{"formula": "CdMg2O4Zn", "sg": "R3m", "xc": "GGA-PBEsol", "remark": "without LO-TO splitting", "highest zone-center phonon frequency [cm-1]": 587}
{"formula": "titanite-type CaGe2O5", "sg": "C2/c", "xc": "r²SCAN", "shortest distance from Ca to its first shell of neighbours [Å]": 2.286, "longest distance from Ca to its first shell of neighbours [Å]": 2.505}
{"formula": "O5SbV", "sg": "C2/c", "xc": "r²SCAN", "volume [Å³/atom]": 14.4}
{"formula": "ZrPdAg", "sg": "P4/nmm", "xc": "GGA-PBEsol", "density of states within about 0.2 eV of the Fermi level [states/eV per atom]": 0.643, "shear modulus (Hill average) [GPa]": 44.38, "Young's modulus (Hill average) [GPa]": 119.8, "elastic constant C11 [GPa]": 158.4, "elastic constant C12 [GPa]": 132.8, "elastic constant C13 [GPa]": 107.7}